{"compound": "SnSeTe", "space_group": "Pnma", "method": "MS2", "mean density of states in a window of roughly ±0.4 eV centred on EF [states/eV per atom]": 0.202}
{"compound": "Ba4Rh2AuZn", "space_group": "P-6m2", "system": "neutral zinc vacancy (VZn), supercell of 32 atoms", "method": "HSE12s", "mean density of states in a window of roughly ±0.4 eV centred on EF [states/eV per atom]": 0.619}
{"compound": "V4AuC3", "space_group": "P6_3/mmc", "method": "DFT-r2SCAN", "mean density of states in a window of roughly ±0.4 eV centred on EF [states/eV per atom]": 0.566}
{"compound": "Zr3AlN", "space_group": "Cmcm", "method": "DFT-r2SCAN", "mean density of states in a window of roughly ±0.4 eV centred on EF [states/eV per atom]": 0.548}
{"compound": "Pt5Ge", "space_group": "C2/m", "method": "r2SCAN+SOC", "mean density of states in a window of roughly ±0.4 eV centred on EF [states/eV per atom]": 0.687}
{"compound": "layered perovskite Sr2RuO4", "space_group": "I4/mmm", "system": "Cl substituting for O (next to 2 Ru), 5% Cl", "method": "DFT-HSE06", "mean density of states in a window of roughly ±0.4 eV centred on EF [states/eV per atom]": 0.158}
{"compound": "YV4Fe8", "space_group": "I4/mmm", "system": "substitutional manganese on the vanadium site (Mn_{V}), 1 in every 8 substituted", "method": "DFT-PBEsol", "remark": "doubtful", "mean density of states in a window of roughly ±0.4 eV centred on EF [states/eV per atom]": 1.184, "spin polarization near the Fermi level [%]": -3.87, "total spin moment ms of the cell [μ_B]": 15.47, "maximum site-projected spin moment [μ_B]": 1.366}
{"compound": "CaMgNiGe2", "space_group": "I-4m2", "system": "Sc substituting for Ca, 1 in 5", "method": "WC", "mean density of states in a window of roughly ±0.4 eV centred on EF [states/eV per atom]": 0.405}
{"compound": "Pt9Ge5As", "space_group": "Cmcm", "system": "dopants far apart", "method": "rev-vdW-DF2", "mean density of states in a window of roughly ±0.4 eV centred on EF [states/eV per atom]": 0.395}
{"compound": "YTaN2", "space_group": "R-3m", "system": "substitutional lutetium on the yttrium site (LuY), 1 in every 7 substituted", "method": "WC", "mean density of states in a window of roughly ±0.4 eV centred on EF [states/eV per atom]": 0.332}
{"compound": "LaHf2Ir2", "space_group": "I4/mmm", "method": "r2SCAN+SOC", "mean density of states in a window of roughly ±0.4 eV centred on EF [states/eV per atom]": 0.759}
{"compound": "ordered BaAg2Ga1.5Al0.5", "space_group": "C222", "system": "neutral aluminum-on-silver antisite (AlAg) (site 1 of 3), supercell of 30 atoms", "method": "vdW-DF3-opt2", "mean density of states in a window of roughly ±0.4 eV centred on EF [states/eV per atom]": 0.571}
{"compound": "TiAlV2C4", "space_group": "P-1", "method": "DFT-HSE06", "mean density of states in a window of roughly ±0.4 eV centred on EF [states/eV per atom]": 0.238}
{"compound": "TiVInC", "space_group": "P6_3mc", "method": "r2SCAN+D3(BJ)-ATM", "remark": "doubtful: a missing or small moment may come from starting with too little spin, or none", "mean density of states in a window of roughly ±0.4 eV centred on EF [states/eV per atom]": 0.554}
{"compound": "Ir2HgO6", "space_group": "P-31m", "system": "neutral Ir interstitial, 27-atom cell", "method": "DFT-r2SCAN", "mean density of states in a window of roughly ±0.4 eV centred on EF [states/eV per atom]": 0.565, "spin polarization near the Fermi level [%]": 1.44, "maximum site-projected spin moment [μ_B]": 0.245}
{"compound": "Ge3Sb2Se3Te3", "space_group": "P1", "system": "neutral oxygen in an interstitial position (O_{i}), supercell of 33 atoms", "method": "HLE17", "mean density of states in a window of roughly ±0.4 eV centred on EF [states/eV per atom]": 0.310}
{"compound": "Au3In4Sb2", "space_group": "P3m1", "system": "neutral antimony vacancy (VSb) (10-fold site), supercell of 36 atoms", "method": "DFT-r2SCAN", "mean density of states in a window of roughly ±0.4 eV centred on EF [states/eV per atom]": 0.351}
{"compound": "ordered BaRuAs0.5P0.5", "space_group": "Imma", "method": "DFT-HSE06", "mean density of states in a window of roughly ±0.4 eV centred on EF [states/eV per atom]": 0.457, "excess enthalpy over a mechanical mixture of P4/nmm BaRuP and P4/nmm BaRuAs [meV atom⁻¹]": 1.685}
{"compound": "HfTi2Ga2", "space_group": "P4/mbm", "system": "substitutional mercury on the gallium site (HgGa), with 6.25% mercury", "method": "DFT-r2SCAN", "remark": "doubtful: the cells may differ in a second way, such as a distortion that only some of them made, so their differences needn't come from the stated change", "mean density of states in a window of roughly ±0.4 eV centred on EF [states/eV per atom]": 0.949}
{"compound": "La3Rh2PtSn3", "space_group": "P31m", "system": "neutral Pt-on-Rh antisite, 27-atom cell", "method": "DFT-r2SCAN", "mean density of states in a window of roughly ±0.4 eV centred on EF [states/eV per atom]": 0.450}
{"compound": "Fe3Si (triiron silicide)", "space_group": "Fm-3m", "system": "substitutional tantalum on the iron site (TaFe) (next to 4 Fe and 4 Si), 1 in every 24 substituted", "method": "BEEF-vdW", "mean density of states in a window of roughly ±0.4 eV centred on EF [states/eV per atom]": 0.816, "spin polarization near the Fermi level [%]": -8.86, "total spin moment ms of the cell [μ_B]": 40.36, "maximum site-projected spin moment [μ_B]": 2.541}
{"compound": "Co5Ni3Si4", "space_group": "Pm", "system": "substitutional germanium on the silicon site (GeSi) (site 4 of 4), 1 in every 8 substituted", "method": "r2SCAN+rVV10", "mean density of states in a window of roughly ±0.4 eV centred on EF [states/eV per atom]": 0.777}
{"compound": "Zr5GeSb3", "space_group": "P6_3/mcm", "system": "substitutional silicon on the antimony site (SiSb), 1 in every 12 substituted", "method": "DFT-HSE06", "mean density of states in a window of roughly ±0.4 eV centred on EF [states/eV per atom]": 0.373}
{"compound": "RuNi2Cu2Al5", "space_group": "Amm2", "method": "DFT (LDA)", "mean density of states in a window of roughly ±0.4 eV centred on EF [states/eV per atom]": 0.305}